Simulation summary

| compound | symmetry | system | functional | remark | result |
|---|---|---|---|---|---|
| orthorhombic Y₂Co₃RuP₄ | C222 | - | r2SCAN | - | density of states within about 0.4 eV of the Fermi energy 0.411 states/eV per atom; spin polarization near the Fermi level 12.39 %; Γ-point frequency of the computational cell's topmost phonon branch 427.0 1/cm; maximum spin magnetic moment on a single atom 0.935 μB; ΔE_mix vs. I4/mmm YCo₂P₂ and I4/mmm YRu₂P₂ 33.18 meV atom⁻¹ |
| rhombohedral MgMn₆Se₅Te₂ | R3m | with the lattice vectors of MgZn₆Se₅Te₂ | r2SCAN | - | density of states within about 0.4 eV of the Fermi energy 0.179 states/eV per atom; spin polarization near the Fermi level -79.79 %; maximum spin magnetic moment on a single atom 4.484 μB |
| hexagonal Ru₆ZnGaSn₄ | P6/mmm | - | PBEsol | - | density of states within about 0.4 eV of the Fermi energy 1.152 states/eV per atom; spin polarization near the Fermi level -8.33 %; elastic constant C11 188.3 GPa; elastic constant C12 187.8 GPa; elastic constant C13 100.5 GPa; elastic constant C33 259.3 GPa |
| tetragonal HfTa₂O₄ | I4₁/amd | - | rVV10 | doubtful | density of states within about 0.4 eV of the Fermi energy 0.349 states/eV per atom |